Pb2AlTaO6 (space group Fm-3m), neutral Pb vacancy, 30-atom cell by hybrid DFT (HSE06) → mean outward NN displacement Δr around the defect 0.064 Å, maximum change in position of a host atom 0.674 Å